Simulation summary

CuScSi2O6 (R32)
functional: PBEsol
lowest zone-center optical phonon frequency (negative if imaginary): -146.7 1/cm